DFT results

With r2SCAN, we obtain for a random alloy of CoAl0.5Zr0.5 in Pm-3m a volume of 14 Å³ per atom.

With r2SCAN, we obtain for La2N2Te in C2/c a volume of 22 Å³ per atom.

Calculations on a chemically disordered alloy of NixMn1−xMoO4 (x = 0.5) in P2/c, No. 13 with r²SCAN+U yield a volume of 11 Å³ per atom.

Calculations on ScTi4N5 in Immm, No. 71 with r2SCAN yield a volume of 10 Å³ per atom.

With r2SCAN, we obtain for Hf4TiN5 in I4/m, No. 87 a volume of 11 Å³ per atom.

Calculations on huangite (CaAl6(SO4)4(OH)12) with r²SCAN+rVV10 yield a volume of 9 Å³ per atom.

With r²SCAN+rVV10, we obtain for a chemically disordered alloy of CdGe(As1−xPx)2 (x = 0.896) in I-42d, No. 122 a volume of 22 Å³ per atom.

With r2SCAN, we obtain for a chemically disordered alloy of AlxTi1−xN (x = 0.75) in P63mc, No. 186 a volume of 11 Å³ per atom.

With r2SCAN, we obtain for a chemically disordered alloy of InN1−xSbx (x = 0.023) in P63mc, No. 186 a volume of 16 Å³ per atom.

With r2SCAN, we obtain for DyRhBi in P-62m, No. 189 a volume of 22 Å³ per atom.

With r²SCAN+U, we obtain for a random alloy of Mo0.75Rh0.25O2 in P42/mnm a volume of 11 Å³ per atom.

Calculations on CoCrSe4 in P2/m, No. 10 with r²SCAN+rVV10 yield a volume of 19 Å³ per atom.